DFT results

PbSnSi6 (space group R3m) (lattice fixed to that of SnGeSi6) was studied in PBE, where its elastic constant C44 equals 34.80 GPa, its Poisson's ratio (Hill average) equals 0.295, its longitudinal speed of sound in a polycrystal equals 5.473 km/s, its transverse speed of sound in a polycrystal equals 2.953 km/s and its elastic Debye temperature equals 347.4 K.
SiGe (space group I-4m2) (+1% uniaxial strain along [110]) was studied in Tersoff (force field), where its lowest optical phonon at the zone centre (negative if imaginary) equals 143.9 cm⁻¹.